1. CdZn2S3 [I-4m2], Cl at the S position (next to 2 Cd and 2 Zn), substituted fraction x = 1/15: DFT (LDA) (remark: doubtful: it includes the strain energy of another functional's geometry) ΔE_sub 1.31 eV
2. cubic perovskite KMgF3, Bi at the Mg position, substituted fraction x = 1/7: DFT-PBEsol (remark: doubtful: it includes the strain energy of another functional's geometry) ΔE_sub 7.65 eV
3. ScGaAlInO6 [R3], Pb at the Sc position, substituted fraction x = 1/4: MACE-MPA-0 (machine-learned potential) ΔE_sub 7.06 eV
4. Ga2Al3As5 [Cm], Zn substituting for Ga (site 2 of 2), 1 in 6: rVV10 (remark: doubtful: it includes the strain energy of another functional's geometry) ΔE_sub 0.65 eV
5. SnSb2Te4, In at the Sn position in a sheet, substituted fraction x = 1/4: PET-OMat-S (machine-learned potential) ΔE_sub 0.00 eV
6. Ta2NbN3 [Amm2], O at the N position (next to 2 Nb and 4 Ta), substituted fraction x = 1/15: DFT-PBEsol ΔE_sub -0.58 eV
7. CoNiSi4 [Pmmn], Al substituting for Si (10-fold site), 1 in 16: SevenNet-l3i5 (machine-learned potential) ΔE_sub -0.29 eV
8. α-Fe, substitutional Re impurity, substituted fraction x = 1/32: DFT-PBEsol (remark: doubtful) ΔE_sub 0.02 eV
9. CdHgSTe [R3m], Bi substituting for Te, 1 in 7: DFT-PBE (remark: doubtful: it includes the strain energy of another functional's geometry) ΔE_sub 1.61 eV
10. brookite TiO2 [Pbca], Sb substituting for Ti, 1 in 16: DFT-r2SCAN (remark: doubtful: it includes the strain energy of another functional's geometry) ΔE_sub 6.47 eV
11. ScBi2FeO6 [R3], Sn at the Fe position, substituted fraction x = 1/4: DFT-r2SCAN (remark: not the ground state; doubtful: it includes the strain energy of another functional's geometry) ΔE_sub 0.11 eV
12. ordered Mg0.5Zn0.5GeO3 [R3], Au at the Zn position, substituted fraction x = 1/4: PBE+D3(BJ) (remark: doubtful: it includes the strain energy of another functional's geometry) ΔE_sub 5.22 eV
13. SrSi2 [P4332], Sb at the Si position, substituted fraction x = 1/16: DFT-PBEsol ΔE_sub 0.41 eV
14. corundum-type In2O3 [R-3c], Zr substituting for In, 1 in 12: AM05 (remark: doubtful: it includes the strain energy of another functional's geometry) ΔE_sub -4.20 eV
15. Mo6IrPt [Pm-3], Ag at the Pt position, substituted fraction x = 1/4: DFT-r2SCAN (remark: doubtful: it includes the strain energy of another functional's geometry) ΔE_sub 2.11 eV
16. In5AlP4As2 [Cm], Sn at the In position (site 5 of 5), substituted fraction x = 1/15: DFT-r2SCAN (remark: doubtful) ΔE_sub 1.35 eV